Calculated properties

We ran HSE06@PBE on the tetragonal HfSiO4(110) surface (space group I4_1/amd, No. 141) (film thickness 7.0 Å) and found that its electron affinity is 3.1 eV.
When a 2D sheet of zirconium hafnium sulfide (ZrHf2S6) is calculated with HSE06, the electron affinity is 5.1 eV.
When a sheet of PbO (space group P4/nmm) (4 layers) is calculated with rVV10, the electron affinity is 2.9 eV.
We ran HSE06+D3(BJ) on a Zn(Mg) center in a sheet of magnesium iodide (MgI2) (substitution level 1/12) and found that its electron affinity is 3.3 eV.
We ran rSCAN on the (010) surface plane of monoclinic lithium hafnium oxide (Li2HfO3) (space group C2/c, No. 15) (film thickness 13.4 Å) and found that its electron affinity is 2.1 eV.
When a 2D sheet of trigonal Si3H (space group P-3m1, No. 164) (1 monolayer) is calculated with HSEsol, the electron affinity is 3.6 eV.
We ran r2SCAN+D3(BJ) on a 2D sheet of trigonal WSSe (space group P-3m1, No. 164) (4 monolayers) and found that its electron affinity is 3.6 eV.
We ran r2SCAN on a W(Mo)^{0} center in a sheet of tungsten molybdenum sulfide (WMoS4) (36-atom supercell) and found that its electron affinity is 4.3 eV.
We ran HSE06@PBE on a sheet of Mg4IBr7 and found that its electron affinity is 1.9 eV.
When a 2D sheet of rhombohedral In2TeSe (space group R3m, No. 160) (3 monolayers) is calculated with revPBE+D3 (remark: doubtful), the electron affinity is 4.0 eV.
When the (001) surface plane of karrooite (MgTi2O5) (film thickness 10.1 Å) is calculated with LDA, the electron affinity is 4.5 eV.
We ran PBEsol on the (11-20) surface plane of trigonal indium gallium aluminum arsenide (InGaAlAs3) (space group P3m1, No. 156) (film thickness 10.3 Å) and found that its electron affinity is 4.3 eV.
We ran LDA on a 2D sheet of rhombohedral PbZnSeTe (space group R3m, No. 160) (2 monolayers) (remark: doubtful) and found that its electron affinity is 4.7 eV.
When the (11-20) surface plane of trigonal cadmium zinc selenide (CdZnSe2) (space group P3m1, No. 156) (film thickness 8.3 Å) is calculated with PBEsol, the electron affinity is 4.1 eV.
We ran r2SCAN on the (100) surface plane of monoclinic tin silicide (SnSi3) (space group C2/m, No. 12) (H-terminated 6.6 Å slab) and found that its electron affinity is 3.5 eV.
We ran rev-vdW-DF2 on a sheet of SnPtSe4 (space group P21/m) (2 layers) and found that its electron affinity is 4.9 eV.
We ran PBE0@PBE on the (110) surface plane of tetragonal sodium carbide (NaC) (space group I4_1/acd, No. 142) (film thickness 7.1 Å) and found that its electron affinity is 0.9 eV.
We ran PBE+D3(BJ) on a sheet of Ga2SeS (space group P3m1) (4 layers) (remark: doubtful) and found that its electron affinity is 4.8 eV.
When the scheelite-type ZrGeO4(001) surface (film thickness 8.0 Å) is calculated with PBE, the electron affinity is 3.8 eV.
When a film with its surfaces parallel to the (010) planes of barium tin sulfide (BaSnS2) (thickness t ≈ 12 Å) is calculated with PBEsol, the electron affinity is 2.0 eV.
We ran HSE06@PBE on the (11-20) surface of SnGeSSe (space group R3m) (8.0 Å film) and found that its electron affinity is 3.7 eV.
When the (100) surface of In2GaN3 (space group Cmc21) (5.2 Å film) is calculated with PBE0@PBE, the electron affinity is 4.3 eV.
When the tetragonal BaO2(001) surface (film thickness 6.9 Å) is calculated with r2SCAN, the electron affinity is 1.6 eV.
We ran r2SCAN on a 2D sheet of 2H-WTe2 (4 monolayers) and found that its electron affinity is 3.7 eV.